Computed values

Hf₄Ti₂Al₃C₃ (space group #15), carbon-site germanium (site 2 of 2), site fraction 1/6 by r2SCAN-L (remark: doubtful: it includes the strain energy of another functional's geometry) -> energy of substitution 3.53 eV
TiTa₄Mn₅ (space group #123) by PBEsol -> second-order elastic constant C33 457.3 GPa, second-order elastic constant C44 71.50 GPa, Poisson's ratio (Voigt–Reuss–Hill average) 0.318, longitudinal wave velocity of the polycrystalline aggregate 5.450 km s⁻¹, polycrystalline transverse sound velocity 2.814 km s⁻¹, Debye temperature ΘD from the average sound velocity 392.6 K
La₃GaO (110) (space group #123), 8.0 Å thick layer by r2SCAN -> average distance from each atom to its closest neighbor 2.601 Å, film thickness (nucleus to nucleus) 5.871 Å, shortest interatomic distance 2.379 Å
CsRbH₂Br₂Cl₂ (space group #5) by HSE06 -> bulk modulus B 9 GPa
Na5Li3 (space group Im-3m), Bi substituting for Na (next to 8 Na), 1 in 20 by r2SCAN -> density of electronic states g(E) within roughly 0.4 eV on either side of the Fermi level 0.429 states/eV per atom
Li₄OBrCl (space group #63) by PBEsol (remark: doubtful) -> directional harmonic mean hole mass ⟨1/mh*⟩⁻¹ 1.649 m₀
Pt₄Pd₄Zn (110) (space group #139), 11.6 Å thick layer by vdW-DF2 -> density of electronic states g(E) within roughly 0.2 eV on either side of the Fermi level 1.200 states/eV per atom
Ga₇P₄As₂Sb (space group #8), neutral gallium monovacancy (site 2 of 7), simulation box of 42 atoms by HSE06 (remark: doubtful) -> total spin moment per cell 1 μ_B
BaNiRuGe₂ (space group #119) by r2SCAN+rVV10 -> density of electronic states g(E) within roughly 0.4 eV on either side of the Fermi level 0.346 states/eV per atom
Ag2Pd3Sn (space group C2/m), (010) surface, 4.2 Å film by PBEsol -> theoretical VBM–CBM gap 0.00 eV
SrBiSe₂F (space group #129), 2D sheet, layer count 1 by rVV10 -> ionization potential 5.46 eV
ScVSb (space group Pnma), (001) surface, 12.6 Å film by PBEsol+DMFT -> largest screened d-shell local moment in the paramagnetic phase 1.337 μ_B, maximum instantaneous local moment of a d shell 2.391 μ_B, quasiparticle mass enhancement factor m*/mb 1.708